Computed values

Within G0W0+BSE, cesium chloride (CsCl3) (space group R-3m, no. 166) is found to have a lowest direct exciton binding energy of 3.727 eV and a lowest bright exciton energy of 5.012 eV.

tantalum tungsten sulfide (Ta3WS6) (space group R3, no. 146) was studied in PET-OMat-S (machine-learned potential), where its ΔEf equals -0.76 eV atom⁻¹.

Mg3Y3Au2Cu intermetallic (space group P-62m, no. 189) (+1.2% (11-20) biaxial strain) was studied in PET-OMat-S (machine-learned potential), where its volume equals 22.6 Å³ per atom.

palladium vanadium sulfide (PdV2S6) (space group C2/m, no. 12) was studied in optPBE-vdW (remark: doubtful: it includes the strain energy of another functional's geometry), where its ΔEf equals -0.73 eV atom⁻¹.

Within r2SCAN+D3(BJ), Y2SSe2 (space group R3m, no. 160) (using the Bi2SSe2 cell parameters) is found to have a B0 of 25 GPa.

Within r2SCAN+D3(BJ), C14H4Se12 (space group P-1) is found to have a conduction-band effective mass of 2.24 m₀.

Co4AgNiAl2 intermetallic (space group Cmmm, no. 65) was studied in MACE-MPA-0 (machine-learned potential), where its volume equals 12.4 Å³ per atom.

V3RhPt4 intermetallic (space group Amm2, no. 38) was studied in r2SCAN meta-GGA, where its volume equals 14.1 Å³ per atom.

Within DFT (PBEsol), KTiSe2 (space group C2/c) is found to have a maximum spin magnetic moment on a single atom of 0.812 μ_B.

Within HSE06 hybrid DFT, Mg4LaZn intermetallic (space group Pmma, no. 51) (remark: doubtful: it includes the strain energy of another functional's geometry) is found to have a ΔEf of -0.16 eV atom⁻¹.

Within PBEsol+DMFT, Zr2IrCo (space group R-3m) is found to have a largest lasting magnetic moment of any d shell in the paramagnetic regime of 0.844 μ_B, a max. d-shell μ_inst of 1.566 μ_B and an effective mass enhancement of 1.915.

Mg2Sc2Ti (space group I4/mmm) (+1.5% shear strain between [001] and [110]) was studied in TPSS, where its average DOS within approximately ±0.2 eV of the Fermi level equals 0.834 states/eV per atom.